DFT (PBEsol) predicts that a Mn-on-Pb substitution (Mn_Pb) in Pb2Ti6O in P-3m1 (substitution level 1/6) has a density of states N(E) averaged over approximately E_F ± 0.4 eV of 1.081 states/eV per atom, a spin polarization P close to the Fermi level of 5.06 %, a total magnetic moment per cell of 2.932 Bohr magnetons and a largest single-site spin moment (m_max) of 2.978 Bohr magnetons.
r2SCAN+D4 gives a neutral vacancy on the P sublattice (V_P) (site 1 of 4) in ordered Ga0.75Al0.25P in P-1 (cell size N_atoms = 32) a computed highest occupied to lowest unoccupied eigenvalue gap of 0.000 eV.
vdW-DF3-opt2 gives Pt4B (0001) in R-3m (15.8 Å slab) (remark: doubtful: it includes the strain energy of another functional's geometry) an E_surf of 1.58 J/m².
DFT (r2SCAN) predicts that NiNbP2 in P63/mmc has a lattice parameter along the a axis of 3.374 angstrom and a unit cell dimension c of 11.38 angstrom.
vdW-DF3-opt2 gives Mo3Nb2Ti (0 1 0) in Amm2 (11.4 Å slab) (remark: doubtful: it includes the strain energy of another functional's geometry) an E_surf of 2.68 J/m².
Stillinger-Weber (force field) gives HgZnCd4Se5Te in Cm a mean atomic volume of 27.8 Å3/atom.
rev-vdW-DF2 predicts that a neutral vacancy on the Pt sublattice (V_Pt) (next to 4 Al and 4 Cu) in Al3Cu3Pt4 in P3m1 (30-atom supercell, referenced to the pure elements) (remark: doubtful: it includes the strain energy of another functional's geometry) has a formation energy E_f of 1.51 eV.
DFT (PBEsol) predicts that Zn2HgS2Se in P3m1 has a mean atomic volume of 22.2 Å3/atom.
DFT (r2SCAN) predicts that the (100) surface of Mg2ZnSSe2 in Cmc21 (12.3 Å film) has an EA of 3.08 eV.
SevenNet-l3i5 (machine-learned potential) gives CoRuMgGe (1 1 0) in F-43m (6.3 Å slab) an E_surf of 1.43 J/m².
DFT (PBEsol) predicts that a neutral vacancy on the Pb sublattice (V_Pb) (next to 2 S and 4 Te) in Pb6STe5 in P-1 (24-atom supercell, referenced to the pure elements) has a formation energy E_f of 1.93 eV.
hybrid DFT (HSE06) predicts that a Fe-on-Rh substitution (Fe_Rh) (next to 2 Cu, 6 Mg and 6 Rh) in CuRh6Mg5 in C2/m (substitution level 1/12) (remark: doubtful: it includes the strain energy of another functional's geometry) has a substitution energy of 0.30 eV.
hybrid DFT (HSE06) gives GaCu2AgTe4 in Amm2 a computed bandgap of 0.00 eV.
DFT (r2SCAN) gives Sn3InAl2Ir4 in Pm a mean atomic volume of 18.1 Å3/atom.
DFT (PBEsol) predicts that a S-on-Se substitution (S_Se) (site 2 of 5) in a sheet of ordered W0.4Mo0.6Se2 (substitution level 1/20) (remark: doubtful) has an ionization potential (IP) of 5.32 eV.
HSEsol predicts that Sn2Ni3Sb (1 1 0) in Cmcm (11.8 Å slab) has a work function Φ of 4.71 eV.
r2SCAN+D3(BJ)-ATM gives a neutral Sn-on-Se antisite defect (Sn_Se) (7-fold site) in Sn2SrCs2Se4 in C2/m (27-atom supercell, referenced to the pure elements) a formation energy E_f of 3.62 eV.
DFT (PBEsol) predicts that a neutral vacancy on the Mg sublattice (V_Mg) in Pd5MgTe in P4/mmm (cell size N_atoms = 28) has a density of states N(E) averaged over approximately E_F ± 0.4 eV of 0.394 states/eV per atom.
DFT (PBEsol) predicts that Ag5Pt7 in P2/m (remark: without LO-TO splitting) has a top zone-centre optical mode of 199 cm^-1.
MN15-L predicts that PbZn3S4 in Pm-3m has a density of states N(E) averaged over approximately E_F ± 0.4 eV of 0.131 states/eV per atom.
hybrid DFT (HSE06) gives Li6AgPdGa4Al6 in P-62m a formation energy per atom of -0.34 eV atom⁻¹.
r2SCAN+rVV10 predicts that a Hf-on-vanadium substitution (Hf_V) in Zn7V in Fm-3m (substitution level 1/4) has a substitution energy of -0.07 eV.
DFT (PBEsol) predicts that a neutral Zr vacancy in Zr4GaSi in I422 (24-atom cell) has a density of states N(E) averaged over approximately E_F ± 0.4 eV of 0.951 states/eV per atom.
rMS-RPBEl gives ordered InAs0.4Sb0.6 (0 1 0) in Imm2 (11.2 Å slab) an ionization potential (IP) of 4.61 eV.
DFT (r2SCAN) predicts that FeSc2Si2 (0 1 0) in C2/m (5.9 Å slab) has an E_surf of 1.96 J/m².
PET-OMat-S (machine-learned potential) predicts that CoNiZn2 in Fm-3m has a longitudinal sound speed in the polycrystalline material of 5.304 km/s, a S-wave velocity of the polycrystalline material of 2.791 km/s and a Debye temperature from elastic wave velocities of 406.7 K.
DFT (r2SCAN) predicts that La4Co3NiO10 in P-1 has a largest single-site spin moment (m_max) of 2.502 Bohr magnetons.
r2SCAN+SOC gives Zn3Pt2Rh in P4/mmm a density of states N(E) averaged over approximately E_F ± 0.2 eV of 0.209 states/eV per atom.
DFT (PBEsol) gives Hf4SnAsN2 in P-6m2 (remark: doubtful) a density of states N(E) averaged over approximately E_F ± 0.4 eV of 0.372 states/eV per atom.
r2SCAN+SOC predicts that a neutral vanadium-on-Ta antisite defect in Ta2NbV2C5 in R-3m (40-atom supercell, referenced to the pure elements) has a formation energy E_f of 0.25 eV.
hybrid DFT (HSE06) gives Al12NbZr3 in P4mm a density of states N(E) averaged over approximately E_F ± 0.4 eV of 0.246 states/eV per atom.
TM predicts that Pb4Sb2O in I4mm has a formation energy per atom of -0.27 eV atom⁻¹.